r²SCAN+rVV10 run on Au3SeF (P63/mmc, No. 194) finished: net moment = 0.00 μB per atom
r²SCAN+rVV10 run on V2SiSe5 (P-1, No. 2) finished: density = 4.91 g/cm³, energy above competing phases = 42 meV/atom, cohesive energy = 4.30 eV/atom, states at Fermi level = 0.17 per eV per atom
DFT-r2SCAN run on Ru2SmB2 (110) (Fddd, No. 70) finished: surface energy = 2.02 J/m²
DFT-r2SCAN run on Sc3AlCrN5 (R3m) finished: density = 4.62 g/cm³, energy above competing phases = 87 meV/atom, cohesive energy = 6.04 eV/atom
DFT-r2SCAN run on FeMo2Ti (F-43m, No. 216) finished: shear modulus = 74 GPa, Young's modulus = 196 GPa
HSEsol run on ZnSb2Te4 (P-3m1) finished: volume = 30.9 Å³ per atom
r²SCAN+rVV10 run on Ru2TiP3 (P212121, No. 19) finished: net moment = 0.00 μB per atom
DFT-PBEsol run on CoTa2B2 (211) (P4/mbm, No. 127) finished: work function = 4.42 eV
r²SCAN+U+rVV10 run on CuPbO2 (P-3m1, No. 164) finished: volume = 16.8 Å³ per atom
r²SCAN+rVV10 run on Al4Fe2Zn3Te12 (P1, No. 1) finished: energy of formation = -0.40 eV per atom
DFT-r2SCAN run on SrMo5O8 (P21/c) finished: volume = 11.7 Å³ per atom
DFT-HSE06 run on Fe3CoK3O8 (P1, No. 1) finished: net moment = 1.33 μB per atom